{"formula": "a-SiCN:H with 39 at.% H (modeled as Si₃₆N₂₂C₂₈H₅₄)", "case": "one Ar atom, at one cell's lowest site, centred 2.94 Å from the nearest atom of the undisturbed glass, closest contact Ar to H 2.95 Å, at rest", "xc": "r2SCAN+rVV10", "remark": "the glass is a bond-switching model", "Ar Bader charge [e]": -0.01, "max. atomic displ. (host atoms) [angstrom]": 0.03, "glass strain energy [eV]": 0.00}
{"formula": "amorphous SiO_x (x = 1.75) in a supercell of composition Si₄₀O₇₀", "case": "one Ar atom, at one cell's lowest site, centred 3.38 Å from the nearest atom of the undisturbed glass, closest contact Ar to O 3.41 Å, at rest", "xc": "r2SCAN+rVV10", "remark": "the glass is a bond-switching model", "Ar Bader charge [e]": 0.00, "max. atomic displ. (host atoms) [angstrom]": 0.03, "glass strain energy [eV]": 0.00}
{"formula": "amorphous sp²-bonded BN", "case": "one Ar atom, at one cell's bottleneck, centred 2.09 Å from the nearest atom of the undisturbed glass, closest contact Ar to B 2.32 Å, at the transition state", "xc": "r2SCAN+rVV10", "remark": "the glass is a bond-switching model; bonds of the glass change; counted from a lower form of the glass; one of the path's saddles is unconfirmed, so the barrier may be too low", "Ar Bader charge [e]": -0.03, "max. atomic displ. (host atoms) [angstrom]": 0.55, "glass strain energy [eV]": 1.90}
{"formula": "reduced-density amorphous SiO₂", "case": "one Ar atom, at one cell's lowest site, centred 3.52 Å from the nearest atom of the undisturbed glass, closest contact Ar to O 3.52 Å, at rest", "xc": "r2SCAN+rVV10", "remark": "the glass is a bond-switching model", "Ar Bader charge [e]": 0.00, "max. atomic displ. (host atoms) [angstrom]": 0.01, "glass strain energy [eV]": 0.00}
{"formula": "Si₄O₅N₂ in non-crystalline form", "case": "one Ar atom, at one cell's lowest site, centred 3.15 Å from the nearest atom of the undisturbed glass, closest contact Ar to O 3.17 Å, at rest", "xc": "r2SCAN+rVV10", "remark": "a learned potential made the glass", "Ar Bader charge [e]": 0.00, "max. atomic displ. (host atoms) [angstrom]": 0.02, "glass strain energy [eV]": 0.00}
{"formula": "amorphous TiO2", "case": "one Ar atom, at one cell's bottleneck, centred 1.16 Å from the nearest atom of the undisturbed glass, closest contact Ar to Ti 2.50 Å, at the transition state", "xc": "r2SCAN+rVV10", "remark": "a learned potential made the glass; bonds of the glass change; the gas only turns or shifts at the saddle; the barrier is only a lower bound for its path; a lower path may be missing", "Ar Bader charge [e]": 0.01, "max. atomic displ. (host atoms) [angstrom]": 1.78, "glass strain energy [eV]": 3.43}
{"formula": "Al₂SiO₅ in non-crystalline form", "case": "one Ar atom, at one cell's bottleneck, in a ring of 5 Al, 2 Si and 7 O atoms, centred 1.48 Å from the nearest atom of the undisturbed glass, closest contact Ar to O 2.46 Å, at the transition state", "xc": "r2SCAN+rVV10", "remark": "a learned potential made the glass; bonds of the glass change", "Ar Bader charge [e]": -0.03, "max. atomic displ. (host atoms) [angstrom]": 1.02, "glass strain energy [eV]": 1.36}